With GFN1-xTB (tight binding), we obtain for CSi5Sn2 (I-4) a Hill-averaged shear modulus G_H of 38.97 GPa, a Hill-averaged Young's modulus of 103.5 GPa, a c11 of 137.7 GPa, a c12 of 89.51 GPa, a c13 of 80.51 GPa and a c33 of 128.9 GPa.
With r2SCAN, we obtain for a chlorine substitutional on selenium in ordered ZnSe0.5Te0.5 (P-4m2) (1 out of 8) a lattice constant a of 4.206 angstrom, a unit-cell parameter c of 5.853 angstrom, a mean dopant–neighbour distance over the 4 closest atoms of 2.663 angstrom and a relative variation of the volume per atom of 1.268 %.
Calculations on the (010) surface of K2PtSb2 (Cmcm) (14.5 Å film) with HSE06 yield an IP of 2.92 eV.
With PBEsol, we obtain for the (100) surface of TaMo2Si6 (C2/m) (17.8 Å film) a calculated energy gap of 0.00 eV.
Calculations on the ordered Si0.5Ge0.5 (001) surface (P4122) (hydrogen-terminated film, 12.5 Å thick) with optB86b-vdW yield an electron affinity of 3.86 eV.
Calculations on the Ba2Hf3O8 (110) surface (C2/m) (11.4 Å thick layer) with SevenNet-0 (machine-learned potential) yield a surface energy σ of 0.75 J m-2.
With rigid-ion Morse (force field), we obtain for Sr3CaZr4O12 (Pm) an E_mix (ref. SrZrO3 and CaZrO3, both Pnma) of 9.961 meV/atom.
With TM, we obtain for an arsenic substitutional on tellurium in ordered In0.5Ga0.5S0.5Te0.5 (P-6m2) (1 out of 8) (remark: doubtful: it includes the strain energy of another functional's geometry) a substitution energy E_sub of 0.63 eV.